DFT results

Calculations on the V_Hf–H_i complex in polar orthorhombic HfO2 (No. 29) (in its lowest form at each charge) with DD-r2SCAN (remark: not checked against measurements) yield a relaxation volume in charge state -1 with the Fermi level at the valence band maximum of 4.7 Å³, a relaxation volume in charge state -1 with the Fermi level at the conduction band minimum of 2.9 Å³, a ∂E^f/∂ε_biax, (001) plane, tensile ε > 0, q = -1, EF = VBM of 0 meV/% and a slope of defect formation energy vs. tensile strain, uniaxial stress along [100], charge -1, Fermi level at the valence band edge of 68 meV/%.
Calculations on the B_C–V_C complex in 4H-SiC (in its lowest form at each charge) with DD-r2SCAN (remark: not checked against measurements) yield a relaxation volume in charge state +1 with the Fermi level at the valence band maximum of 4.3 Å³, a relaxation volume in charge state +1 with the Fermi level at the conduction band minimum of 4.8 Å³, a ∂E^f/∂ε_biax, (001) plane, tensile ε > 0, q = +1, EF = VBM of -124 meV/%, a minimum ∂E_form/∂ε over orientations, uniaxial tension along [100] with lateral relaxation, charge state +1, Fermi level at Ev of -70 meV/% and a strain coefficient of the formation energy (tension positive) for uniaxial loading along [100] with free lateral relaxation, most positive over orientations, charge +1, Fermi level at EV of -24 meV/%.